{"compound": "a-SiO2 with 4.1 surface OH sites per nm²", "system": "band of the O-H stretch of hydrogen-bonded OH bonded to Mo and Si (one mode per cell) at the reacting site before the step O-H* + O-MoOCl3* → (O)2MoOCl2* + HCl (earlier: MoOCl4 binds at O-H and loses Cl as HCl), 1.5 nm² cell", "method": "DFT (PBEsol)", "remark": "one small patch, and a learned potential made the glass", "average length of the bonds undergoing the stretching vibration [Å]": 0.994}